Calculated properties

Q: What does HSE06 at r2SCAN's lattice give for the (C(i) + C(i)) complex in 4H-carborundum (4H polytype, charge 0, Cs symmetry)?
A: The minimum C-C bond distance at the defect site is 1.350 Å.